First-principles data

Crystal & System & Theory & Remark & Result \\
\hline
the reaction SiH4* → SiH3* + H* on Co/Si-terminated CoSi(100) precovered with 3.4 CH2CHCH2 per nm² & 1.17 nm² cell & harmonic transition-state theory on optB88-vdW//rev-vdW-DF2 & the same calculation in rev-vdW-DF2 missed its lab check on clean surfaces' barriers; the layer rearranges into a higher form than its reference, and a lower one may exist & log10 of the backward rate constant in s⁻¹ (300 °C, per site at unit coverages) 11.4; log10 of the reaction probability per collision from the gas (300 °C, if the layer doesn't block it) 0.0 \\
tetragonal ZrO2:Ga,V (P42/nmc, 9.38% Ga and 9.38% V relative to all cations) & stress-free, Zr26Ga3V3O64 SQS supercell, one configuration & HSE & not checked against measurements; the tetragonal cell is distorted, and is tetragonal only on average & mean optical permittivity 4.70 \\
HfO2/SiO2 on a (001)-oriented silicon substrate & O atom (bonded to 3 Hf at 1.97 to 2.08 Å; 3.0 Å from the defect's centre; 0.6 Å into the amorphous HfO2 from the SiO2/HfO2 interface nearest the channel's upper face) at an O vacancy (charge +2; 1.6 Å into the amorphous HfO2 from the SiO2/HfO2 interface nearest the channel's upper face) in a stack & PBEsol ΔSCF on HSE06 geometries & atoms' shifts narrowly missed their lab check; one small model of the interface; includes a wider rearrangement of the stack; atoms move off their sites; the defect has rebonded away from its first site; a final state kept from drawing electrons into an empty level; includes this model's interface dipole; not converged with the cell's size & core-level O 1s binding-energy shift (relative to the mean line inside the amorphous SiO2 on the channel's upper face without the defect) -0.80 eV; initial-state part of the O 1s shift (relative to the mean line inside the amorphous SiO2 on the channel's upper face without the defect) 0.21 eV \\
As1 Ga1 & point defect O_{As}, total magnetization (μB): 1 for q = 0, 0 for q = -1 & HISS & one charge is never the lowest (negative U); one vibration describes it poorly; such barriers missed their lab check, and real ones can be far lower & classical capture barrier from the configuration-coordinate curves (electron capture at charge 0) 0.00 eV \\